Formula & Space group & Case & Functional & Remark & Result \\
\hline
Ag10PtAu & Fmmm & - & r²SCAN & - & N(E) within ~0.4 eV of E_F 0.264 states/eV per atom; highest phonon frequency at q = 0 for the cell used in the calculation 167.2 cm⁻¹; mixing energy relative to Ag5Pt and Ag5Au in the Pmmm structure -3.158 meV per atom \\
L10 PdCu & P4/mmm & - & PBEsol & doubtful & N(E) within ~0.4 eV of E_F 1.111 states/eV per atom \\
Ti3Mo2Ge3C8 & P3m1 & at the lattice parameters of Ti3Mo2Si3C8 & HSE06 & - & N(E) within ~0.4 eV of E_F 0.212 states/eV per atom \\
CdCu2ZnO4 & P-42m & - & PBEsol & - & N(E) within ~0.4 eV of E_F 0.349 states/eV per atom; electron spin polarization in an energy window around E_F 28.70 %; Voigt–Reuss–Hill shear modulus 36.05 GPa; Young's modulus (Voigt–Reuss–Hill average) 98.36 GPa; highest phonon frequency at q = 0 for the cell used in the calculation 530.1 cm⁻¹; max. atomic spin moment m_s 0.573 μB \\
ordered Ta1.5Nb0.5MoC3 & P3m1 & - & HISS & - & N(E) within ~0.4 eV of E_F 0.306 states/eV per atom \\
Y3LuGa3B & Cm & - & r²SCAN & - & N(E) within ~0.4 eV of E_F 0.628 states/eV per atom; highest phonon frequency at q = 0 for the cell used in the calculation 374.2 cm⁻¹ \\
Ba2CoO3 & Immm & - & LDA & - & N(E) within ~0.4 eV of E_F 0.625 states/eV per atom; electron spin polarization in an energy window around E_F -81.85 %; max. atomic spin moment m_s 1.314 μB \\
ordered Ba0.5Sr0.5Mg2Ag3 & P6/mmm & - & HSE06 & - & N(E) within ~0.4 eV of E_F 0.401 states/eV per atom \\
HfPt4Se9Te & P3m1 & +1.6% equibiaxial strain in (0001) & r2SCAN+D3(BJ) & - & N(E) within ~0.4 eV of E_F 0.240 states/eV per atom; strain energy 5.795 meV per atom; half-trace of the in-plane stress tensor (compression negative) 2.513 GPa \\
In2AlGaN3Sb & Pm & - & LDA & - & N(E) within ~0.4 eV of E_F 0.141 states/eV per atom \\
Sn4Ge7Pb & P3m1 & - & PBEsol & - & N(E) within ~0.4 eV of E_F 0.178 states/eV per atom; Voigt–Reuss–Hill shear modulus 26.23 GPa; Young's modulus (Voigt–Reuss–Hill average) 67.22 GPa; elastic stiffness constant C11 85.11 GPa; elastic stiffness constant C12 38.07 GPa; elastic stiffness constant C13 26.48 GPa \\
Cu2PbSTeSe & P21 & - & LDA & - & N(E) within ~0.4 eV of E_F 0.594 states/eV per atom \\
Hf8Co2MgAg & I4/mmm & - & LDA & - & N(E) within ~0.4 eV of E_F 0.772 states/eV per atom; electron spin polarization in an energy window around E_F -2.37 %; max. atomic spin moment m_s 0.217 μB \\
ordered PdIn0.75Ga0.25Sn & P-43m & - & HSE06 & - & N(E) within ~0.4 eV of E_F 0.327 states/eV per atom; highest phonon frequency at q = 0 for the cell used in the calculation 176.0 cm⁻¹; mixing energy relative to PdInSn and PdGaSn in the F-43m structure 5.324 meV per atom \\
ordered GaSn0.75Ge0.25Se & Cm & - & rVV10 & - & N(E) within ~0.4 eV of E_F 0.219 states/eV per atom; mixing energy relative to GaGeSe and GaSnSe in the R-3m structure 5.986 meV per atom \\
La3ZnIn2 & P4/mmm & - & BEEF-vdW & - & N(E) within ~0.4 eV of E_F 0.927 states/eV per atom \\
NbHf5C6 & P-3m1 & - & HSE06 & - & N(E) within ~0.4 eV of E_F 0.157 states/eV per atom \\
Y6PO12 & R-3 & - & LDA & - & N(E) within ~0.4 eV of E_F 0.582 states/eV per atom \\
ordered Sn2Se0.5S2.5 & Pm & - & r2SCAN+rVV10 & - & N(E) within ~0.4 eV of E_F 0.314 states/eV per atom; highest phonon frequency at q = 0 for the cell used in the calculation 286.0 cm⁻¹; mixing energy relative to Sn2Se3 and Sn2S3 in the R-3m structure -0.804 meV per atom \\
Ti4AsPS4 & P2/m & - & r2SCAN+D3(BJ) & - & N(E) within ~0.4 eV of E_F 0.520 states/eV per atom; highest phonon frequency at q = 0 for the cell used in the calculation 403.8 cm⁻¹; mixing energy relative to Ti2PS2 and Ti2AsS2 in the R-3m structure 2.411 meV per atom \\
ordered LaZn1.5Hg1.5Si & C2 & - & LDA & - & N(E) within ~0.4 eV of E_F 0.281 states/eV per atom \\
LaZrBi & P4/nmm & - & GAM & - & N(E) within ~0.4 eV of E_F 1.252 states/eV per atom \\
Ca4Ir2PdPtZn2 & Cm & - & PBEsol & - & N(E) within ~0.4 eV of E_F 0.379 states/eV per atom; Voigt–Reuss–Hill shear modulus 37.18 GPa; Young's modulus (Voigt–Reuss–Hill average) 97.86 GPa; highest phonon frequency at q = 0 for the cell used in the calculation 239.7 cm⁻¹; mixing energy relative to Ca2IrPdZn and Ca2IrPtZn in the Imm2 structure 0.373 meV per atom; Poisson's ratio (Voigt–Reuss–Hill average) 0.316 \\
Ni2In3Sn & Fmm2 & - & r2SCAN+rVV10 & - & N(E) within ~0.4 eV of E_F 0.464 states/eV per atom \\
Zr4LiAg & P4/mmm & - & r²SCAN & - & N(E) within ~0.4 eV of E_F 0.764 states/eV per atom; highest phonon frequency at q = 0 for the cell used in the calculation 375.2 cm⁻¹ \\
Cu3AgIn & Cm & - & r²SCAN & - & N(E) within ~0.4 eV of E_F 0.271 states/eV per atom; highest phonon frequency at q = 0 for the cell used in the calculation 197.0 cm⁻¹; mixing energy relative to Ag4In and Cu4In in the I4/m structure 52.25 meV per atom \\
CaNbO3 & I4/mcm & - & HSE06 & - & N(E) within ~0.4 eV of E_F 0.251 states/eV per atom; highest phonon frequency at q = 0 for the cell used in the calculation 733.7 cm⁻¹ \\
Zr2TiNbGe2 & P-4m2 & - & r²SCAN & - & N(E) within ~0.4 eV of E_F 0.561 states/eV per atom; highest phonon frequency at q = 0 for the cell used in the calculation 323.9 cm⁻¹; mixing energy relative to ZrTiGe and ZrNbGe in the P4/nmm structure -14.44 meV per atom \\
Ca3MnCuO5 & Imm2 & - & r²SCAN & - & N(E) within ~0.4 eV of E_F 0.095 states/eV per atom; electron spin polarization in an energy window around E_F -52.37 %; highest phonon frequency at q = 0 for the cell used in the calculation 663.8 cm⁻¹; max. atomic spin moment m_s 2.946 μB; mixing energy relative to Ca3Cu2O5 and Ca3Mn2O5 in the Immm structure -23.23 meV per atom \\
Mg2AgPtSb2 & P-4m2 & - & HSE06 & - & N(E) within ~0.4 eV of E_F 0.272 states/eV per atom \\
ordered Ag2In0.5Ga0.5O4 & I-4 & - & SG4 & - & N(E) within ~0.4 eV of E_F 0.464 states/eV per atom \\
PbSi2Ge3 & P3m1 & on the lattice of SnSi2Ge3 & LAK & - & N(E) within ~0.4 eV of E_F 0.158 states/eV per atom \\